{"formula": "BiCuNi₂O₆", "sg": "P1̄, No. 2", "xc": "r²SCAN+U+rVV10", "ΔEf [eV atom⁻¹]": -0.96}
{"formula": "NiScAlS4", "sg": "Imma", "xc": "r²SCAN+rVV10", "maximum magnetic moment on an individual atom [μ_B]": 1.44, "magnetic polarization J [T]": 0.00, "E(lowest non-FM order) − E(FM) [meV per magnetic atom]": -33}
{"formula": "Cr₃Ru₂Al₈", "sg": "I4̄3m, No. 217", "xc": "r²SCAN", "maximum magnetic moment on an individual atom [μ_B]": 2.98, "magnetic polarization J [T]": 0.00, "abs(P(EF)) [%]": 0.00, "E(lowest non-FM order) − E(FM) [meV per magnetic atom]": -205.4}
{"formula": "Mn₂HgCd", "sg": "P4/mmm, No. 123", "case": "double counting: fixed, bands: r2scan, kelvin: 600", "xc": "r²SCAN+DMFT at 600 K with a fixed double counting", "magnetic-ion contribution to the states at the poorer edge of the DMFT gap (0 if there is no gap or a wide band sets it) [%]": 0.00, "average long-lived magnetic moment of the Mn atoms from DMFT [μ_B]": 3.54}
{"formula": "Mn₃B", "sg": "Pnma, No. 62", "case": "double counting: fixed, bands: r2scan, kelvin: 600", "xc": "r²SCAN+DMFT at 600 K with a fixed double counting", "magnetic-ion contribution to the states at the poorer edge of the DMFT gap (0 if there is no gap or a wide band sets it) [%]": 0.00}
{"formula": "TeO2F2", "sg": "P21/c", "xc": "r²SCAN+rVV10", "V/N [Å3/atom]": 12.3}
{"formula": "chromium(II,III) oxide", "sg": "I4₁/amd, No. 141", "case": "double counting: following, bands: r2scan, kelvin: 600", "xc": "r²SCAN+DMFT at 600 K, paramagnetic", "DMFT band gap in the paramagnetic phase [eV]": 2.2, "maximum persistent local moment μ_loc (one Cartesian component, paramagnetic DMFT) [μ_B]": 3.85, "maximum DMFT instantaneous local moment √⟨m_z²⟩ [μ_B]": 3.91}
{"formula": "Fe₈Pd₉Pt₉", "sg": "P4/m, No. 83", "xc": "r²SCAN", "V/N [Å3/atom]": 14.4}